Simulation summary

- chlorine-on-oxygen substitutional defect in InGaZnO₄ (amorphous, 270 K/ps cooling), at an O site originally bonded to Ga at 1.84 Å, Zn at 2.05 Å, In at 2.14 Å, Zn at 2.18 Å, Fermi level at the conduction band minimum, against ½Cl2 and ½O2: r2SCAN (remark: a learned potential made the glass; not checked against measurements; one site in one model; in a larger cell the conduction band may take its electrons) formation energy in charge state -1 3.70 eV
- Ir(CH₂CHCCH₂) on the (211) surface of iridium: r²SCAN+rVV10//rev-vdW-DF2 (remark: the same calculation in rev-vdW-DF2 missed its lab check) reaction energy of formation from solid iridium, gaseous CH₄ and gaseous H₂ 3.02 eV